Relaxed structures from a DFT study of these cases:
- the reaction Ni* + Cl* + HNMe2(g) → Ni(NMe2)* + HCl(g) at the added Ni atom (originally bonded to 4 Cl) on NiCl2(10-14) with one added NiCl2 unit
- the reaction Ni(NMe2)* + Cl* → NiCl(NMe2)(g) at the added Ni atom (originally bonded to 4 Cl) on NiCl2(10-14) with one added NiCl2 unit
- the reaction Ni* + 2 Cl* → NiCl2(g) at the added Ni atom (originally bonded to 4 Cl) on NiCl2(10-14) with one added NiCl2 unit
- the reaction Ni* + 2 Cl* + HNMe2(g) → NiCl(NMe2)(g) + HCl(g) at the added Ni atom (originally bonded to 4 Cl) on NiCl2(10-14) with one added NiCl2 unit
- the etch reaction NiCl2(s) + HNMe2(g) → NiCl(NMe2)(g) + HCl(g) of bulk NiCl2 (R-3m)
- the added Ni atom (originally bonded to 4 Cl) carrying 1 NMe2 (the surface has 1 Cl fewer) on NiCl2(10-14) with one added NiCl2 unit

They can include metastable forms and reference structures, such as a clean host or a free molecule. Learned potentials proposed many of the starting structures, and made any amorphous part.

A slab (C2Cl49H6NNi25, net moment 50 μB), relaxed in r2SCAN+rVV10 with the first 18 atoms held:
83
Lattice="12.4831 0 0 -4.6805 11.5724 0 0 0 30" pbc="T T F"
Cl 9.55 1.821 6
Cl 6.689 3.749 6
Cl 3.828 5.678 6
Cl 0.968 7.607 6
Cl -1.893 9.536 6
Cl 7.73 11.464 6
Cl 4.924 1.132 6.312
Cl 2.064 3.06 6.312
Cl -0.797 4.989 6.312
Cl 8.825 6.918 6.312
Cl 5.965 8.847 6.312
Cl 3.104 10.775 6.312
Ni 7.295 1.563 6.384
Ni 4.435 3.492 6.384
Ni 1.574 5.42 6.384
Ni -1.287 7.349 6.384
Ni 8.336 9.278 6.384
Ni 5.475 11.207 6.384
Ni 4.861 1.043 8.709
Cl 7.227 1.463 8.7
Ni 1.991 2.964 8.737
Cl 4.35 3.382 8.701
Ni -0.859 4.885 8.734
Cl 1.494 5.302 8.705
Cl 6.414 6.446 8.737
Ni 8.768 6.83 8.711
Cl -1.357 7.23 8.701
Cl 3.565 8.37 8.74
Ni 5.914 8.776 8.713
Cl 8.27 9.179 8.7
Cl 0.71 10.289 8.733
Ni 3.057 10.7 8.711
Cl 5.414 11.116 8.703
Cl 2.5 0.644 8.766
Cl -0.358 2.553 8.818
Cl 9.279 4.49 8.763
Cl 4.837 0.973 11.082
Cl 1.957 2.904 11.142
Cl 6.846 4.056 11.12
Cl -0.907 4.83 11.135
Cl 4.007 5.966 11.143
Ni 6.365 6.386 11.121
Cl 8.714 6.78 11.087
Cl 1.173 7.876 11.14
Ni 3.521 8.303 11.123
Cl 5.865 8.712 11.103
Cl -1.668 9.795 11.116
Ni 0.674 10.22 11.116
Cl 3.018 10.628 11.1
Ni 2.481 0.568 11.155
Ni -0.396 2.493 11.229
Ni 9.215 4.448 11.151
Cl 9.743 2.114 11.324
Cl 0.129 0.195 11.361
Ni 6.724 3.953 13.43
Ni -1.701 9.641 13.421
Cl 2.603 0.446 13.528
Cl 9.07 4.475 13.528
Ni 3.93 5.866 13.46
Cl 6.276 6.308 13.538
Ni 1.113 7.765 13.457
Cl 3.468 8.221 13.541
Cl 0.646 10.105 13.532
Cl 7.257 1.752 13.694
Ni 9.513 2.17 13.7
Cl -0.406 2.596 13.746
Cl 8.549 9.327 13.735
Ni 0.291 0.017 13.806
Cl -1.124 7.465 13.842
Cl 4.488 3.678 13.851
Cl 1.695 5.588 13.871
Cl 5.575 11.445 14.015
Ni 11.188 1.312 15.588
N 0.279 0.268 15.8
H 1.561 1.949 15.815
Cl 9.465 2.489 16.178
H 7.003 10.069 16.184
H 2.293 0.461 16.428
C 1.367 1.047 16.396
H -3.778 10.004 16.646
C 7.82 10.649 16.61
H 1.12 1.333 17.427
H 7.565 10.929 17.641

A slab (C2Cl49H6NNi25, net moment 50 μB), relaxed in r2SCAN+rVV10 with the first 18 atoms held:
83
Lattice="12.4831 0 0 -4.6805 11.5724 0 0 0 30" pbc="T T F"
Cl 9.55 1.821 6
Cl 6.689 3.749 6
Cl 3.828 5.678 6
Cl 0.968 7.607 6
Cl -1.893 9.536 6
Cl 7.73 11.464 6
Cl 4.924 1.132 6.312
Cl 2.064 3.06 6.312
Cl -0.797 4.989 6.312
Cl 8.825 6.918 6.312
Cl 5.965 8.847 6.312
Cl 3.104 10.775 6.312
Ni 7.295 1.563 6.384
Ni 4.435 3.492 6.384
Ni 1.574 5.42 6.384
Ni -1.287 7.349 6.384
Ni 8.336 9.278 6.384
Ni 5.475 11.207 6.384
Ni 4.865 1.041 8.715
Cl 7.223 1.453 8.703
Ni 2.002 2.973 8.719
Cl 4.363 3.382 8.7
Ni -0.853 4.906 8.73
Cl 1.504 5.315 8.702
Ni 8.767 6.829 8.719
Cl -1.358 7.245 8.702
Ni 5.903 8.758 8.715
Cl 8.262 9.17 8.7
Ni 3.042 10.684 8.715
Cl 5.4 11.099 8.703
Cl 2.513 0.642 8.752
Cl -0.347 2.581 8.768
Cl 9.284 4.504 8.768
Cl 6.415 6.428 8.751
Cl 3.552 8.353 8.752
Cl 0.69 10.283 8.753
Ni 2.474 0.578 11.139
Cl 4.817 0.973 11.102
Cl 1.969 2.906 11.108
Cl -0.889 4.855 11.129
Ni 6.37 6.367 11.139
Cl 8.717 6.774 11.108
Ni 3.506 8.287 11.144
Cl 5.858 8.688 11.102
Ni 0.647 10.215 11.144
Cl 2.994 10.612 11.099
Cl 0.12 0.166 11.164
Cl 9.764 2.139 11.247
Ni -0.388 2.518 11.164
Cl 6.872 4.03 11.163
Ni 9.242 4.443 11.164
Cl 4.012 5.946 11.177
Cl 1.149 7.876 11.186
Cl -1.712 9.807 11.179
Ni 0.068 0.064 13.474
Ni 6.795 3.943 13.472
Ni 3.946 5.865 13.498
Ni 1.096 7.797 13.513
Cl 3.462 8.219 13.55
Ni -1.763 9.715 13.499
Cl 2.43 0.497 13.556
Cl 7.318 1.623 13.635
Cl -0.374 2.397 13.57
Cl 9.124 4.411 13.571
Cl 6.311 6.296 13.555
Cl 0.602 10.149 13.551
Cl 5.522 11.25 13.633
Ni 9.741 2.106 13.718
Cl 4.567 3.673 13.903
Cl 1.699 5.606 13.899
Cl -1.161 7.535 13.9
Cl 8.455 9.47 13.907
Ni 8.529 0.299 15.263
N 9.585 1.871 15.709
H 11.355 0.75 15.959
H 7.879 3.088 15.96
C 10.8 1.549 16.453
H 11.454 2.424 16.54
C 8.829 2.875 16.454
H 9.393 3.81 16.542
Cl 2.965 10.51 16.612
H 10.549 1.204 17.463
H 8.604 2.512 17.464

A slab (C2Cl49H6NNi25, net moment 50 μB), relaxed in r2SCAN+rVV10 with the first 18 atoms held:
83
Lattice="12.4831 0 0 -4.6805 11.5724 0 0 0 30" pbc="T T F"
Cl 9.55 1.821 6
Cl 6.689 3.749 6
Cl 3.828 5.678 6
Cl 0.968 7.607 6
Cl -1.893 9.536 6
Cl 7.73 11.464 6
Cl 4.924 1.132 6.312
Cl 2.064 3.06 6.312
Cl -0.797 4.989 6.312
Cl 8.825 6.918 6.312
Cl 5.965 8.847 6.312
Cl 3.104 10.775 6.312
Ni 7.295 1.563 6.384
Ni 4.435 3.492 6.384
Ni 1.574 5.42 6.384
Ni -1.287 7.349 6.384
Ni 8.336 9.278 6.384
Ni 5.475 11.207 6.384
Ni 4.86 1.042 8.708
Cl 7.227 1.461 8.699
Ni 1.99 2.964 8.733
Cl 4.351 3.381 8.7
Ni -0.86 4.884 8.733
Cl 1.493 5.301 8.704
Cl 6.414 6.445 8.737
Ni 8.768 6.829 8.71
Cl -1.357 7.23 8.7
Cl 3.564 8.369 8.739
Ni 5.913 8.775 8.712
Cl 8.269 9.179 8.7
Cl 0.709 10.288 8.731
Ni 3.056 10.698 8.711
Cl 5.413 11.114 8.703
Cl 2.498 0.643 8.762
Cl -0.359 2.551 8.814
Cl 9.279 4.489 8.763
Cl 4.834 0.972 11.079
Cl 1.958 2.903 11.137
Cl 6.845 4.054 11.119
Cl -0.906 4.828 11.133
Cl 4.005 5.965 11.142
Ni 6.363 6.384 11.12
Cl 8.714 6.779 11.087
Cl 1.171 7.875 11.139
Ni 3.519 8.302 11.122
Cl 5.863 8.711 11.101
Cl -1.669 9.793 11.112
Ni 0.672 10.219 11.114
Cl 3.015 10.627 11.099
Ni 2.48 0.566 11.152
Ni -0.395 2.492 11.223
Ni 9.216 4.448 11.151
Cl 9.744 2.114 11.321
Cl 0.129 0.195 11.354
Ni 6.722 3.951 13.429
Ni -1.703 9.642 13.419
Cl 2.598 0.443 13.526
Cl 9.07 4.471 13.527
Ni 3.927 5.866 13.459
Cl 6.275 6.307 13.535
Ni 1.111 7.764 13.456
Cl 3.467 8.22 13.54
Cl 0.643 10.106 13.531
Cl 7.252 1.75 13.695
Ni 9.509 2.167 13.699
Cl -0.4 2.589 13.743
Cl 8.546 9.324 13.73
Ni 0.287 0.015 13.802
Cl -1.128 7.467 13.839
Cl 4.485 3.68 13.852
Cl 1.692 5.588 13.873
Cl 5.57 11.446 14.009
Ni 11.187 1.311 15.586
N 0.273 0.259 15.799
H 1.567 1.931 15.819
Cl 9.467 2.493 16.176
H 6.988 10.064 16.174
H 2.286 0.437 16.432
C 1.365 1.03 16.398
H -3.794 9.99 16.639
C 7.807 10.639 16.604
H 1.117 1.316 17.429
H 7.55 10.916 17.634

A slab (C2Cl49H6NNi25, net moment 50 μB), relaxed in r2SCAN+rVV10 with the first 18 atoms held:
83
Lattice="12.4831 0 0 -4.6805 11.5724 0 0 0 30" pbc="T T F"
Cl 9.55 1.821 6
Cl 6.689 3.749 6
Cl 3.828 5.678 6
Cl 0.968 7.607 6
Cl -1.893 9.536 6
Cl 7.73 11.464 6
Cl 4.924 1.132 6.312
Cl 2.064 3.06 6.312
Cl -0.797 4.989 6.312
Cl 8.825 6.918 6.312
Cl 5.965 8.847 6.312
Cl 3.104 10.775 6.312
Ni 7.295 1.563 6.384
Ni 4.435 3.492 6.384
Ni 1.574 5.42 6.384
Ni -1.287 7.349 6.384
Ni 8.336 9.278 6.384
Ni 5.475 11.207 6.384
Ni 4.86 1.042 8.71
Cl 7.227 1.462 8.7
Ni 1.99 2.963 8.738
Cl 4.349 3.379 8.701
Ni -0.861 4.885 8.732
Cl 1.495 5.299 8.705
Cl 6.41 6.448 8.735
Ni 8.767 6.83 8.709
Cl -1.355 7.23 8.7
Cl 3.563 8.37 8.74
Ni 5.913 8.775 8.714
Cl 8.269 9.179 8.7
Cl 0.707 10.29 8.735
Ni 3.056 10.699 8.711
Cl 5.416 11.111 8.703
Cl 2.496 0.644 8.764
Cl -0.359 2.553 8.819
Cl 9.278 4.49 8.76
Cl 4.832 0.973 11.084
Cl 1.956 2.9 11.144
Cl 6.846 4.058 11.119
Cl -0.909 4.829 11.133
Cl 4.006 5.966 11.144
Ni 6.364 6.386 11.121
Cl 8.713 6.781 11.084
Cl 1.172 7.877 11.139
Ni 3.519 8.304 11.123
Cl 5.863 8.71 11.105
Cl -1.674 9.796 11.115
Ni 0.672 10.221 11.116
Cl 3.019 10.629 11.099
Ni 2.479 0.567 11.156
Ni -0.398 2.492 11.228
Ni 9.215 4.449 11.15
Cl 9.741 2.115 11.324
Cl 0.127 0.195 11.359
Ni 6.725 3.953 13.431
Ni -1.704 9.635 13.418
Cl 2.593 0.439 13.532
Cl 9.07 4.476 13.528
Ni 3.929 5.865 13.459
Cl 6.276 6.307 13.54
Ni 1.111 7.763 13.457
Cl 3.467 8.22 13.541
Cl 0.642 10.104 13.53
Cl 7.255 1.752 13.692
Ni 9.511 2.169 13.701
Cl -0.408 2.596 13.75
Cl 8.546 9.315 13.727
Ni 0.284 0.008 13.805
Cl -1.125 7.461 13.842
Cl 4.488 3.677 13.851
Cl 1.694 5.588 13.871
Cl 5.576 11.443 14.003
Ni 11.185 1.305 15.586
N 0.271 0.253 15.801
H 1.562 1.926 15.83
Cl 9.463 2.484 16.177
H 6.985 10.057 16.169
H 2.284 0.43 16.435
C 1.361 1.022 16.404
H -3.799 9.982 16.639
C 7.803 10.631 16.603
H 1.114 1.302 17.436
H 7.544 10.906 17.634

A slab (C2Cl49H6NNi25, net moment 50 μB), relaxed in r2SCAN+rVV10 with the first 18 atoms held:
83
Lattice="12.4831 0 0 -4.6805 11.5724 0 0 0 30" pbc="T T F"
Cl 9.55 1.821 6
Cl 6.689 3.749 6
Cl 3.828 5.678 6
Cl 0.968 7.607 6
Cl -1.893 9.536 6
Cl 7.73 11.464 6
Cl 4.924 1.132 6.312
Cl 2.064 3.06 6.312
Cl -0.797 4.989 6.312
Cl 8.825 6.918 6.312
Cl 5.965 8.847 6.312
Cl 3.104 10.775 6.312
Ni 7.295 1.563 6.384
Ni 4.435 3.492 6.384
Ni 1.574 5.42 6.384
Ni -1.287 7.349 6.384
Ni 8.336 9.278 6.384
Ni 5.475 11.207 6.384
Ni 4.862 1.045 8.715
Cl 7.228 1.46 8.701
Ni 1.994 2.966 8.728
Cl 4.356 3.381 8.7
Ni -0.862 4.888 8.724
Cl 1.496 5.307 8.703
Cl 6.409 6.438 8.744
Ni 8.766 6.826 8.712
Cl -1.357 7.236 8.7
Cl 3.558 8.364 8.741
Ni 5.91 8.768 8.711
Cl 8.265 9.172 8.702
Cl 0.705 10.291 8.742
Ni 3.053 10.696 8.71
Cl 5.411 11.106 8.704
Cl 2.505 0.643 8.767
Cl -0.354 2.559 8.785
Cl 9.272 4.492 8.755
Cl 4.831 0.979 11.098
Cl 1.963 2.909 11.122
Cl 6.854 4.044 11.147
Cl -0.913 4.833 11.112
Ni 6.367 6.375 11.128
Cl 8.714 6.77 11.093
Cl 1.163 7.872 11.148
Ni 3.512 8.293 11.124
Cl 5.854 8.701 11.104
Cl -1.674 9.807 11.125
Ni 0.665 10.223 11.123
Cl 3.012 10.619 11.101
Ni 2.473 0.578 11.161
Ni -0.403 2.488 11.19
Ni 9.222 4.439 11.152
Cl 4.005 5.956 11.153
Cl 0.137 0.181 11.301
Cl 9.714 2.107 11.274
Ni -1.735 9.671 13.422
Ni 6.764 3.945 13.456
Ni 3.927 5.845 13.465
Cl 6.284 6.299 13.549
Ni 1.09 7.763 13.465
Cl 0.629 10.111 13.54
Cl 2.547 0.467 13.571
Cl -0.456 2.468 13.561
Cl 9.119 4.447 13.554
Cl 3.451 8.204 13.55
Ni 9.629 2.134 13.681
Cl 8.493 9.378 13.668
Ni 0.206 0.1 13.794
Cl 7.336 1.759 13.776
Cl 4.517 3.668 13.87
Cl 1.681 5.581 13.874
Cl -1.153 7.492 13.858
Cl 5.502 11.299 13.87
N 0.172 0.223 15.84
Ni 10.764 0.387 15.926
H 0.631 2.286 15.907
Cl 9.754 2.272 16.145
H 1.98 1.208 16.297
H 7.726 9.73 16.263
C 0.902 1.362 16.412
H -3.108 10.315 16.419
C -4.159 10.581 16.591
H 0.688 1.466 17.482
H -4.291 10.735 17.669
